We ran PBEsol on Ge_Al in titanium aluminum nitride Ti2AlN (space group P6_3/mmc) (1 of 8 replaced) and found that its ΔE_sub is -0.35 eV.
When the gallium nitride GaN is calculated with PBE, the lattice parameter a is 3.219 Å, the unit-cell edge length c is 5.244 Å, the density is 5.909 g/cm³, the ⟨d_NN⟩ is 1.968 Å and the minimum nearest-neighbour distance is 1.968 Å. As measured, it has a = 3.19, c = 5.189 Å (wurtzite, 298 K) and a density of 6.1 g/cm³ (wurtzite, 300 K).